HfMoSi [Pnma]
functional: r2SCAN meta-GGA
mean αL (100 K): 3.4 ×10⁻⁶ K⁻¹
mean αL (200 K): 5.4 ×10⁻⁶ K⁻¹
mean αL (300 K): 6.1 ×10⁻⁶ K⁻¹
mean αL (400 K): 6.5 ×10⁻⁶ K⁻¹
mean αL (500 K): 6.6 ×10⁻⁶ K⁻¹
mean αL (700 K): 6.8 ×10⁻⁶ K⁻¹